DFT results

## Zr<sub>4</sub>CB<sub>3</sub> (space group P2/m)
hybrid DFT (HSE06) results
calculated band gap: 0.0 eV

## Sc<sub>2</sub>GeSe (space group R-3m), +3.38% shear deformation between [0001] and [1-100]
hybrid DFT (HSE06) results
density of states within about 0.2 eV of the Fermi level: 0.122 states/eV per atom
energy relative to the unstrained cell: 4.793 meV/atom
shear stress: 2.203 GPa

## SC16 gallium arsenide, biaxially strained by +0.75% in the (111) plane
DFT (r2SCAN) results
lowest optical phonon at the zone centre (negative if imaginary): 71.02 cm⁻¹

## In<sub>2</sub>Al<sub>5</sub>As<sub>4</sub>P<sub>3</sub> (space group R3m), biaxially strained by +0.5% in the (0001) plane
DFT (r2SCAN) results
energy relative to the unstrained cell: 0.597 meV/atom
mean in-plane stress, positive in tension: 0.814 GPa

## Pd<sub>9</sub>InSb<sub>2</sub> (space group P-3m1)
MACE-MPA-0 (machine-learned potential) results
bulk modulus: 140 GPa

## SrInS<sub>2</sub>Cl (space group C2/m), in the SrBiS<sub>2</sub>Cl lattice
hybrid DFT (HSE06) results
calculated band gap: 2.2 eV

## TiTeSe<sub>2</sub>S<sub>2</sub> (space group P-1)
PBEsol+DMFT results
largest lasting moment of a d shell in the paramagnet: 0.083 μB
largest instantaneous moment of a d shell: 1.464 μB
mass enhancement of the quasiparticles: 1.130

## ordered AlP<sub>0.25</sub>As<sub>0.5</sub>Sb<sub>0.25</sub> (space group R3m)
HSE12s results
calculated smallest direct gap: 1.344 eV